Simulation summary

Calculations on sodium indium chromium oxide (Na2InCrO4) (#12) (under biaxial strain of +1.5% in the (001) plane) with PBE yield a largest local magnetic moment (spin contribution) of 2.853 μB, an E(ε) − E(0) of 3.100 meV per atom and a mean in-plane stress (negative in compression) of 3.022 GPa. With rev-vdW-DF2, we obtain for BN2Sb (#164) a calculated Eg of 1.53 eV. With PBEsol, we obtain for O2Ti(B) (#12) a calculated Eg of 2.79 eV. Measurements on it find a band gap of 3.0 eV (TiO2 (B), n-type). Calculations on the V-W compound VW3 (#65) (under biaxial strain of +0.5% in the (001) plane) with WC yield a density of states N(E) averaged over approximately EF ± 0.2 eV of 0.478 states/eV per atom. Calculations on manganese sulfide (MnS) (#194) (at 2 GPa) with rSCAN yield a net magnetic moment μ of 1.16 μ_B/atom. With PBE, we obtain for copper nickel phosphide (CuNiP) (#189) a density of states N(E) averaged over approximately EF ± 0.2 eV of 0.520 states/eV per atom. Calculations on GeHfIn2O7 (#8) (under biaxial strain of -1.5% in the (001) plane) with MACE-MPA-0 (machine-learned potential) yield an E(ε) − E(0) of 4.225 meV per atom and a mean in-plane stress (negative in compression) of -3.107 GPa. Calculations on GaZnInO4 (R3m) (on the lattice of GaCdInO4) with r2SCAN (remark: without LO-TO splitting) yield a highest Γ-point phonon frequency of 553 cm^-1.